ScInN2 in Pmmm
functional: PET-OMAD-S (machine-learned potential)
remark: without LO-TO splitting
highest optical phonon frequency at Γ: 596 cm⁻¹

monoclinic Sn2S3 (ditin trisulfide) in C2/m, #12
functional: vdW-DF-cx
density of states within about 0.4 eV of the Fermi energy: 0.368 states/eV per atom

triclinic AlSH in P1, #1
functional: r2SCAN+D3(BJ)
remark: doubtful
unit cell dimension c: 10.38 Å

tetragonal CuK4CsO2Se in P4/mmm, #123, [001] axis strained uniaxially by +1.5%
functional: r2SCAN+D3(BJ)-ATM
minimum optical phonon frequency ω_min at the Γ point (imaginary modes negative): 52.23 cm⁻¹
average high-frequency dielectric constant: 3.202
polarization-averaged long-wavelength refractive index: 1.789

monoclinic Bi2GaInMg4N8 in Pm, #6
functional: r2SCAN
computed min. direct gap: 0.721 eV

monoclinic Bi2CuAgS2Te2 in C2, #5
functional: PBEsol
minimum optical phonon frequency ω_min at the Γ point (imaginary modes negative): 13.12 cm⁻¹

monoclinic Tl2Li2STe3 in C2, #5, +0.5% (001) biaxial strain
functional: TASK
computed E_gap: 1.4 eV

triclinic ZnCu2GeSe2STe in P1, #1
functional: WC
remark: doubtful: it includes the strain energy of another functional's geometry
formation enthalpy: -0.3 eV per atom

orthorhombic HgP2 in Pna2_1, #33, [001] axis strained uniaxially by +0.75%
functional: DD-PBE0+SOC
computed min. direct gap: 1.746 eV

hexagonal PtO2 (platinic oxide) in P6_3mc, #186, +1% (0001) biaxial strain
functional: rev-vdW-DF2
average volume per atom: 12 A^3/atom

cubic Sr3GeO5 in P-43m, #215
functional: BLYP
computed min. direct gap: 2.320 eV

rhombohedral TiScP2 in R-3m, #166, external pressure of 20 GPa
functional: r2SCAN
density of states within about 0.2 eV of the Fermi energy: 0.428 states/eV per atom
average electron speed at the Fermi level: 5.159 10⁵ m/s